Ru2GeSi (P21) was studied in PBE, where its V/N equals 14.0 Å³ per atom. A neutral Si-on-Ge antisite in Pt2GeSi (Pmma) (32-atom cell, from the pure elements) was studied in PET-OMat-S (machine-learned potential), where its formation energy equals -0.53 eV. a (0001)-oriented rhombohedral Bi surface (R3̄m) (11.6 Å thick film) was studied in PBEsol+SOC (remark: doubtful), where its density of states N(E) averaged over approximately EF ± 0.2 eV equals 0.195 states/eV per atom. Within PBEsol, Sn₂Ge₅Si (Pm) is found to have a mean Si–neighbor distance (4 nearest neighbors) of 2.485 Å. rock-salt AgBr (Fm3̄m) was studied in PBE, where its cell parameter a equals 5.839 Å, its mass density equals 6.267 g/cm^3, its mean nearest-neighbour (NN) spacing equals 2.919 Å and its mean Br–neighbor distance (6 nearest neighbors) equals 2.919 Å. When it is measured, a = 5.774 Å (fcc) and the density is 6.5 g/cm³ (NaCl structure). Within r2SCAN, a Ge(Si) center in Mg₂Si (Fm3̄m) (substitution level 1/8) is found to have a cell parameter a of 6.331 Å, an average distance from the dopant site to its 8 nearest neighbors of 2.746 Å and an atomic volume change ΔΩ/Ω0 of 0.136 %. Within HSE06@PBE, a (010)-oriented SnSiO₄ surface (Cmmm) (12.9 Å thick film) is found to have a calculated direct band gap of 3.352 eV. Within LDA, a neutral V(Cu) center in YCuZnP₂ (P3m1) (30-atom host supercell, chemical potentials taken from the elemental phases) (remark: doubtful: it includes the strain energy of another functional's geometry) is found to have a formation energy of 0.97 eV. Within PBE, a (112̄0)-oriented WZ InP surface (14.7 Å thick film) is found to have an E_vac − E_VBM of 5.22 eV. As measured, InP (F-43m) has an ionisation energy of 5.7 eV (photoemission threshold). Within PBE, a neutral V(Sn) center (site 2 of 2) in SnSi₂ (P3m1) (24 atoms/cell) is found to have a total spin magnetic moment of the cell of 0.022 μ_B and a maximum local spin moment of 0.001 μ_B. A N(O) center in tetragonal HfO₂ (substitution level 1/16) was studied in PBEsol, where its total spin magnetic moment of the cell equals 0.999 μ_B and its maximum local spin moment equals 0.425 μ_B. Within PBE, a neutral Hᵢ center in HfGe₅N₈ (I4̄) (28-atom host supercell, chemical potentials taken from the elemental phases) (remark: doubtful: it includes the strain energy of another functional's geometry) is found to have a formation energy of 0.91 eV. BiSbTe₃ (R3m) was studied in PBEsol+D3(BJ) (remark: doubtful: the gap is so narrow that the bands may be crossed or inverted), where its calculated direct band gap equals 0.041 eV. TiCo6Si2Ge4 (P-6m2) was studied in PBE, where its V/N equals 12.6 Å³ per atom. Within optB88-vdW, a neutral Zr vacancy in Hf3ZrC4 (Cmmm) (32-atom cell, from the pure elements) (remark: doubtful: it includes the strain energy of another functional's geometry) is found to have a formation energy of 8.99 eV. A B(C) center (site 1 of 2) in Si₄C₃Ge (Amm2) (x_B = 8.33%) was studied in RPBE, where its density of states N(E) averaged over approximately EF ± 0.4 eV equals 0.086 states/eV per atom. Within LDA, HfZrTi2O8 (C222) (remark: doubtful: the cell and its end members may not have kept one structure) is found to have an alloy formation enthalpy from the I4̄m2 parent compounds ZrTiO₄ and HfTiO₄ of 0.699 meV/atom. Within HSE06, rutile WO₂ (P4₂/mnm) is found to have a calculated Eg of 0.00 eV. face-centered cubic Ag was studied in r2SCAN, where its density of states N(E) averaged over approximately EF ± 0.4 eV equals 0.264 states/eV per atom. Within PBEsol, a (100)-oriented HfZrO₄ surface (I4̄m2) (8.0 Å thick film) is found to have an E_surf of 1.02 J/m². Within PBE, a (112̄0)-oriented In₂AsSb surface (P3m1) (6.8 Å thick film) is found to have a mean nearest-neighbour (NN) spacing of 2.715 Å, a vertical distance between the film's topmost and bottommost nuclei of 5.238 Å and a separation of the closest pair of atoms of 2.642 Å. Al₃GaO₆ (Cm) was studied in PBE, where its V/N equals 10.0 Å³ per atom. Within LDA, a (112̄0)-oriented LiNbO₂ surface (P6₃/mmc) (7.2 Å thick film) is found to have a calculated direct band gap of 0.295 eV. Within PBEsol, a 2D slab of Na₂ReI₃Br₃ is found to have a mean nearest-neighbour (NN) spacing of 2.677 Å, a thickness between the outermost atoms of 3.403 Å, a cell parameter a of 7.262 Å, a b lattice parameter of 7.323 Å, a mean nearest-neighbour (NN) separation for iodine of 2.718 Å and a mean nearest-neighbour (NN) separation for bromine of 2.522 Å.